Calculated properties

When an N atom (bonded to 2 C and Hf) of intact adsorbed HfCp(NMe2)3 on hydroxylated monoclinic ZrO2(-111) surface (4.5 bridging OH/nm²) (coverage 0.75 per nm²) is calculated with HSE06 ΔSCF on r2SCAN+rVV10 geometries (remark: not checked against measurements; partly dissociated, with a bond stretched by over 18%; at best metastable, as a reacted form is lower; a bond of the surface opens), the nitrogen 1s core-electron binding-energy shift relative to N bonded to 2 C and Hf in gaseous HfCp(NMe2)3, averaged over 3 such atoms is -0.98 eV.